Calculated properties

- zinc-blende Si0.5Ge0.5 (space group F-43m, No. 216), uniaxial strain ε = -1% along [111]: HSE06 theoretical smallest direct gap 2.564 eV
- AgCo2Ta (space group Fm-3m, No. 225), in the TaRu2Ag lattice: PBE mean Fermi velocity 2.668 10⁵ m/s, largest spin moment on one atom 0.000 μB
- SnO (tin monoxide), two-dimensional structure, uniaxially strained by +3% along a shortest lattice vector: r²SCAN theoretical smallest direct gap 3.625 eV
- Ba2O6TaTi (space group P4/mmm, No. 123), +2% biaxial strain parallel to (001), zero out-of-plane strain: RPBE net magnetic moment 0.05 μB per atom
- InN3ScY (space group P3m1, No. 156): PBEsol shear modulus (Hill average) 106.0 GPa, Young's modulus (Hill average) 267.0 GPa, elastic constant C11 355.0 GPa, elastic constant C12 112.6 GPa, elastic constant C13 97.70 GPa
- Ba4ScSbTa2O12 (space group P4/mmm), -1% uniaxial strain along [110]: PBEsol mean transverse strain 0.226 %
- Mg2Se3Sn (space group Immm, No. 71), in the Mg2SnS3 lattice: HSE06 theoretical band gap 0.68 eV
- Ba2O6RuZr (space group Fm-3m, No. 225), in the Ba2TiRuO6 lattice: PBEsol mean distance to the nearest neighbour 2.121 Å, mean distance from the Zr site to its 6 nearest neighbours 2.030 Å